First-principles data

scalar-relativistic CCSD(T) predicts that a pair of neutral Br and Pt atoms in vacuum (lowest-lying state found, measured from the free-atom dissociation limit) (remark: not checked against measurements; lacks spin-orbit coupling, which matters here) has an interaction energy at a separation of 1.8 Å of 1.220 eV, an interaction energy at a separation of 2 Å of -2.026 eV and an interaction energy at a separation of 2.2 Å of -2.928 eV.

scalar-relativistic CCSD(T) gives a pair of neutral K and Hf atoms in vacuum (lowest-lying state found, measured from the free-atom dissociation limit) (remark: not checked against measurements) an interaction energy at a separation of 0.45 Å of 2538.0 eV, an interaction energy at a separation of 0.5 Å of 1811.2 eV, an interaction energy at a separation of 0.6 Å of 992.0 eV, an interaction energy at a separation of 0.7 Å of 585.7 eV, an interaction energy at a separation of 0.8 Å of 357.1 eV and an interaction energy at a separation of 0.9 Å of 222.9 eV.

scalar-relativistic LDA predicts that an isolated pair of neutral Mg and As atoms (lowest electronic state found, relative to the separate atoms) (remark: not checked against measurements) has an interaction energy at a separation of 0.2 Å of 7576.4 eV, an interaction energy at a separation of 0.25 Å of 4770.2 eV, an interaction energy at a separation of 0.3 Å of 3121.4 eV, an interaction energy at a separation of 0.35 Å of 2113.6 eV, an interaction energy at a separation of 0.4 Å of 1477.2 eV and an interaction energy at a separation of 0.45 Å of 1066.3 eV.

scalar-relativistic Hartree-Fock predicts that a pair of neutral Sr and Sn atoms in vacuum (lowest-lying state found, measured from the free-atom dissociation limit) (remark: not checked against measurements) has an interaction energy at a separation of 2.2 Å of 4.394 eV, an interaction energy at a separation of 2.4 Å of 1.804 eV, an interaction energy at a separation of 2.6 Å of 0.250 eV and an interaction energy at a separation of 2.8 Å of -0.598 eV.

scalar-relativistic PBE0 predicts that a pair of neutral Cr and Pd atoms in vacuum (lowest-lying state found, measured from the free-atom dissociation limit) (remark: not checked against measurements) has an interaction energy at a separation of 2 Å of -0.476 eV and an interaction energy at a separation of 2.2 Å of -0.985 eV.

scalar-relativistic r2SCAN gives a pair of neutral C and Mn atoms in vacuum (lowest-lying state found, measured from the free-atom dissociation limit) (remark: not checked against measurements) an interaction energy at a separation of 0.8 Å of 52.83 eV, an interaction energy at a separation of 0.9 Å of 27.94 eV, an interaction energy at a separation of 1 Å of 13.97 eV, an interaction energy at a separation of 1.1 Å of 5.942 eV, an interaction energy at a separation of 1.2 Å of 1.237 eV and an interaction energy at a separation of 1.3 Å of -1.462 eV.

scalar-relativistic LDA gives a pair of neutral Kr and Cd atoms in vacuum (lowest-lying state found, measured from the free-atom dissociation limit) (remark: not checked against measurements) an interaction energy at a separation of 0.3 Å of 10322.0 eV, an interaction energy at a separation of 0.35 Å of 7000.7 eV, an interaction energy at a separation of 0.4 Å of 4963.8 eV, an interaction energy at a separation of 0.45 Å of 3494.2 eV, an interaction energy at a separation of 0.5 Å of 2518.7 eV and an interaction energy at a separation of 0.6 Å of 1422.0 eV.

scalar-relativistic Hartree-Fock predicts that an isolated pair of neutral Zr and Os atoms (lowest electronic state found, relative to the separate atoms) (remark: not checked against measurements) has an interaction energy at a separation of 0.8 Å of 631.7 eV, an interaction energy at a separation of 0.9 Å of 377.7 eV and an interaction energy at a separation of 1 Å of 227.2 eV.